Computed values

r²SCAN+U+rVV10 shifted to the HSE06 gap run on C₃H₉Cl₃MnN₂O₂ (No. 29) finished: static refractive index n(0) = 1.64, electronic dielectric constant = 2.70, refractive index n (λ = 589 nm) = 1.66, birefringence Δn at long wavelengths = 0.034, birefringence at 589 nm = 0.037, Abbe number (νd) = 45
r2SCAN meta-GGA run on CaPtP (No. 109) finished: per-atom electron population of the occupied Pt(5d) states = 9.1, mean energy of the filled platinum 5d states measured from the Fermi level = -3.68 eV, per-atom electron population of the occupied P(3p) states = 4.1, mean energy of the filled phosphorus 3p states measured from the Fermi level = -3.69 eV
HSE06 hybrid DFT run on Cs₂GeP₂ (No. 72) finished: calculated direct band gap = 2.39 eV, calculated SOC-corrected band gap = 1.91 eV
r²SCAN+rVV10 run on CsCeAgSe₃ (No. 11) finished: ΔEf = -1.4 eV/atom
r2SCAN meta-GGA run on Sc₂ZrRh (No. 123) finished: elastic constant C11 = 132 GPa, elastic constant C12 = 94.2 GPa, elastic constant C13 = 73.8 GPa, elastic constant C33 = 123 GPa, elastic constant C44 = 48.2 GPa, elastic constant C66 = 38.4 GPa
r²SCAN+rVV10 run on BiSc₅Te₄ (No. 71) finished: imaginary part of the dielectric constant due to interband transitions at 0.5 eV = 13, imaginary part of the dielectric constant due to interband transitions at 0.75 eV = 5.7, imaginary part of the dielectric constant due to interband transitions at 1 eV = 4.4, imaginary part of the dielectric constant due to interband transitions at 1.25 eV = 4.8, imaginary part of the dielectric constant due to interband transitions at 1.5 eV = 4.8, imaginary part of the dielectric constant due to interband transitions at 2 eV = 5.7
r2SCAN meta-GGA run on Ca₄In₃Sn (No. 123) finished: distance between the nearest calcium and indium atoms = 3.31 angstrom, distance between the nearest calcium and tin atoms = 3.31 angstrom
r2SCAN meta-GGA run on ZnB₂S₄O₁₆ (No. 14) finished: modulus of rigidity = 29.7 GPa, modulus of elasticity = 75.2 GPa, lateral contraction ratio ν = 0.27, crystal density = 2.89 g/cm³, bulk modulus = 44.2 GPa, A^U = 2.1
r2SCAN meta-GGA run on CoRuS4 (P21/c) finished: magnetic moment at the Co site = 1.15 μB, magnetic moment at the Ru site = -0.09 μB
r²SCAN shifted to the HSE06 gap run on RbK₂Cu₃P₂ (No. 166) finished: static refractive index n(0) = 2.58, electronic dielectric constant = 6.63, refractive index n (λ = 589 nm) = 3.22, birefringence Δn at long wavelengths = 0.218, birefringence at 589 nm = 0.745, E_onset (direct absorption, α = 1/μm) = 2.10 eV
r²SCAN+U run on Ra₂La₂Mn₄O₁₁ (No. 65) finished: largest local spin moment inside an integration sphere = 3.32 μB
r2SCAN meta-GGA run on Y₂PtGa₁₀ (No. 139) finished: calculated band-gap energy = 0.0 eV